Calculated properties

## P63/mmc Ti2AlC(0001) on P43212 ZnP2(001)
r²SCAN+rVV10 results
remark: this method failed a lab check: work of separation
work of separation (WoS): 2.57 J/m²

## GaN/InGaN (In content 12.5%) heterostructure grown on In0.125Ga0.875N(0001)
HSE06 + spin-orbit coupling results
remark: this method failed a lab check: barrier for holes
ΔE_v (first layer relative to the second layer): -0.060 eV

## orthorhombic Si2N2O(110) on top of rhombohedral IrF3(01-12)
r²SCAN+rVV10 with HSE06 band edges results
ΔE_v (film relative to the substrate): -0.84 eV
ΔE_c (film relative to the substrate): 2.58 eV

## CrGe on Si(111)
r²SCAN with HSE06 band edges results
n-type SBH: 0.20 eV
p-type SBH: 0.92 eV

## Fm-3m CrN(100) on P-4m2 AlGaAs2(100) [zincblende (110)]
r²SCAN+rVV10 results
work of separation (WoS): 0.95 J/m²
shortest interatomic distance across the interface: 2.00 Å
interface dipole (ID): -1.23 eV

## ScAu on a 4H-SiC(0001) substrate
DFT-r2SCAN results
interfacial energy per unit area (γ_int): 1.59 J/m²

## V3Pt on a diamond(100) substrate
DFT-r2SCAN results
interfacial energy per unit area (γ_int): 3.49 J/m²

## R32 Ni3Se2(01-12) on R-3c GaF3(10-14)
r²SCAN+rVV10 with HSE06 band edges results
remark: this method failed a lab check: a barrier's change between two metals on one substrate
n-type SBH: 1.41 eV
p-type SBH: 6.35 eV

## In2Se3-tet/GaS vdW heterojunction
r²SCAN+rVV10 with HSE06 band edges results
remark: this method failed a lab check: barrier for holes
ΔE_v (bottom layer relative to the top layer): -1.333 eV

## rhombohedral CrBr3(0001)/orthorhombic FeSe2(001) junction
r²SCAN+rVV10 results
work of separation (WoS): 0.57 J/m²
shortest interatomic distance across the interface: 3.44 Å
interface dipole (ID): 0.21 eV

## substitutional In on Ge or Si sites at the Si0.5Ge0.5/Si(111) interface, 1.95·10¹⁴ at./cm²
DFT-r2SCAN results
remark: the alloy is an ordered stand-in
segregation energy from bulk Si: -0.23 eV
segregation energy E_seg from the Si0.5Ge0.5 interior: 0.04 eV
energy to move the dopant from the silicon interior to the Si0.5Ge0.5 interior: -0.27 eV

## cubic ScPd3(100)/tetragonal WB(001) junction
r²SCAN+rVV10 results
work of separation (WoS): 3.77 J/m²
shortest interatomic distance across the interface: 2.04 Å
Φ(film) − Φ(substrate): 0.08 eV

## ScPt3 on an InAlAs2(001) substrate
r²SCAN with HSE06 band edges results
remark: this method failed its lab check
n-type SBH: 0.67 eV
p-type SBH: 0.69 eV

## interface between crystalline Ti3Hf and a-ZrO2, with 4.5 interfacial O atoms per nm²
r²SCAN with HSE06 band edges results
remark: a learned potential made the glass; doubtful
p-type SBH: 4.278 eV

## ML Sb2Te3/ZrC(100)
r²SCAN+rVV10 with HSE06 band edges results
remark: this method failed a lab check: a barrier's change between two contacts, against spectra
n-type SBH: -0.236 eV
p-type SBH: 0.97 eV

## V3Si on a diamond(110) substrate
r²SCAN with HSE06 band edges results
remark: this method failed its lab check
n-type SBH: 4.06 eV
p-type SBH: 1.24 eV

## interfacial carbon impurity on silicon lattice sites, epitaxial NiSi2(111) on Si(111), type A, 1.95·10¹⁴ at./cm²
DFT-HSE06 results
remark: another sort of site lies lower; a lone dopant may differ; an idealized interface; the same calculation in r2SCAN failed its lab check
n-type SBH: 0.80 eV
p-type SBH: 0.35 eV

## WTeSe on ZrSeS
HSE06 with r²SCAN's spin-orbit shift results
calculated band gap E_g of the bottom layer: 1.376 eV
calculated band gap E_g of the top layer: 1.493 eV

## monoclinic MoO2(100)/hexagonal InGaO3(0001) junction
r²SCAN+rVV10 results
shortest interatomic distance across the interface: 1.86 Å
interface dipole (ID): 0.07 eV

## Rh2Si on a Si(110) substrate, with interfacial Sc
DFT-r2SCAN results
interfacial energy per unit area (γ_int): -0.65 J/m²

## Al0.875Ga0.125N/In0.1875Ga0.8125N on GaN(0001)
HSE06 + spin-orbit coupling results
ΔE_c (second layer relative to the first layer): -1.656 eV
calculated band gap E_g of the first layer: 4.799 eV
calculated band gap E_g of the second layer: 2.385 eV

## interfacial phosphorus impurity on silicon lattice sites, epitaxial NiSi2(111) on Si(111), type A, 1.95·10¹⁴ at./cm²
DFT-r2SCAN results
remark: a lone dopant may differ; an idealized interface; this method failed its lab check
energy with respect to the main interfacial site when replacing Si in the silicon interior: 0.46 eV
substitutional dopant energy in the sixth silicon atomic layer from the interface, referenced to the primary interface site: 0.40 eV
relative energy (Si site in the 3rd Si atomic layer vs. main interface site): 0.28 eV
relative energy (Si site in the 2nd Si atomic layer vs. main interface site): 0.02 eV
E(Si site, 1st atomic layer of Si) − E(main interface site): 0.00 eV
relative energy when substituting for Si in the first NiSi2 atomic layer (main interface site = 0): 0.12 eV

## AuAl2 on AlN(0001)
r²SCAN with HSE06 band edges results
remark: this method failed its lab check
n-type SBH: 2.49 eV
p-type SBH: 3.12 eV

## Sr0.5Pb0.5SnO3/Sr0.5Ca0.5Hf0.25Ti0.75O3 heterostructure grown on NdScO3(001)
a dielectric-dependent hybrid + spin-orbit coupling results
remark: this method failed a lab check: barrier for electrons
ΔE_c (second layer relative to the first layer): -0.024 eV